First-principles data

Calculations on the bond-breaking step RuOF₄* → RuOF₃* + F* on oxygen-precovered ruthenium (0001), 9.8 O nm⁻² (lateral cell area: 1.02 nm²) with rev-vdW-DF2 (remark: this method missed its lab check on clean surfaces' barriers; the layer rearranges into a higher form than its reference, and a lower one may exist; the barrier may be too high, as the path starts above the reactants' lowest state; the path may rise further; only an estimate, as no saddle converged) yield an activation energy (Ea) relative to the adsorbed reactant state of 0.66 eV.
With r2SCAN+rVV10//rev-vdW-DF2, we obtain for the reaction AlH(CH3)2* → Al(CH3)2* + H* on Al-terminated γ-TiAl(110) precovered with 17.5 Al per nm² (lateral cell area: 1.37 nm²) (remark: the same calculation in rev-vdW-DF2 missed its lab check on clean surfaces' barriers; an adsorbed state may be short-lived; the slab's lower magnetic state isn't used) an activation energy (Ea) relative to the adsorbed reactant state of 0.59 eV and a reverse barrier height, Eb,rev, from products at infinite separation on the surface of 0.24 eV.
Calculations on the reaction MoOCl3* → MoCl3* + O* on Mo(110) precovered with 10.7 Si per nm² (1.12 nm² cell) with r2SCAN+rVV10//rev-vdW-DF2 (remark: the same calculation in rev-vdW-DF2 missed its lab check on clean surfaces' barriers; the surface itself rearranges; only an estimate, as no saddle converged; the top lies below the separated reactants or products) yield an activation energy (Ea) relative to the adsorbed reactant state of -0.05 eV, a transition-state energy referenced to the vapour-phase reactant of -2.85 eV and a ΔΔE_TS (covered − clean, each vs. gas phase) of 2.34 eV.
With rev-vdW-DF2, we obtain for the reaction AlCpCl* → AlCl* + (Cp)* on Al-terminated Ni2Al3(10-11) (remark: this method missed its lab check; the saddle has no imaginary mode on a rigid slab) an activation energy (Ea) relative to the adsorbed reactant state of 0.50 eV.
With rev-vdW-DF2, we obtain for the reaction Ti(N(CH3)2)4* → Ti(N(CH3)2)3* + N(CH3)2* on Si-terminated C54-TiSi2(111) precovered with 7.7 CH3 per nm² (1.82 nm² cell) (remark: this method missed its lab check on clean surfaces' barriers; the surface itself rearranges; the barrier may be too high, as the path starts above the reactants' lowest state; the layer rearranges into a higher form than its reference, and a lower one may exist) an activation energy (Ea) relative to the adsorbed reactant state of 2.31 eV.
Calculations on ring cleavage of surface-bound cyclo[CCCHCHCHCH] to give the open-chain species CCHCHCHCHC* on Ir(100) with rev-vdW-DF2 (remark: this method missed its lab check) yield an activation energy (Ea) relative to the adsorbed reactant state of 1.70 eV.
Calculations on *CCO → *C2 + *O on CHC*-precovered Rh(211), 3.7 CHC* nm⁻² (lateral cell area: 1.07 nm²) with rev-vdW-DF2 (remark: this method missed its lab check on clean surfaces' barriers; the barrier may be too high, as the path starts above the reactants' lowest state; the layer rearranges into a higher form than its reference, and a lower one may exist) yield an activation energy (Ea) relative to the adsorbed reactant state of 2.64 eV, a reverse barrier height, Eb,rev, from products at infinite separation on the surface of 1.50 eV and a ΔΔE_TS (covered − clean, each vs. gas phase) of 1.21 eV.
With optB88-vdW//rev-vdW-DF2, we obtain for the reaction SiH2SiH2* → 2 SiH2* on Si-terminated ZrSi2(021) (axes c < a < b) (remark: the same calculation in rev-vdW-DF2 missed its lab check; a much lower path may exist) an activation energy (Ea) relative to the adsorbed reactant state of 1.61 eV.